DFT-PBEsol gives the band of the bend of OH bonded to Si (mixed with the motion of the slab's own bonds; Si-O stretch of OH bonded to Si; the higher in wavenumber of 2 such; 3 modes per cell) at the reacting site before the step O-H* + Mo(NtBu)2(NMe2)2 → O-Mo(NtBu)2(NMe2)* + HNMe2 on α-cristobalite SiO2(101) with a single-silanol density of 4.9 nm⁻² (simulation cell of 1.6 nm²) (remark: not checked against measurements; rough, from few k-points) an infrared intensity per cell, sum of the two in-plane polarizations of 260 km/mol.
HSE06 on r²SCAN geometries gives an O atom (neighbours Ga at 1.82 Å (which has 4 O), In at 2.08 Å (4 O), In at 2.18 Å (6 O); 2.75 Å from the defect) at an O vacancy (charge +1; the missing O was bonded to 1 In, 1 Ga and 1 Zn; nearest metals In at 1.8 Å, Zn at 2.1 Å, Ga at 2.8 Å, In at 3.0 Å and Ga at 3.3 Å) in low-density non-crystalline InGaZnO4 (mass density 5.24 g/cm³) (remark: not checked against measurements; a learned potential made the glass; this form is never the stable one in HSE06) an isotropic ¹⁷O hyperfine constant a_iso of -51.5 MHz, a ¹⁷O hyperfine coupling Axx (smallest-magnitude principal value) of -39.5 MHz, a ¹⁷O hyperfine coupling Ayy (intermediate-magnitude principal value) of -39.6 MHz and a principal ¹⁷O hyperfine coupling constant of largest magnitude of -75.5 MHz.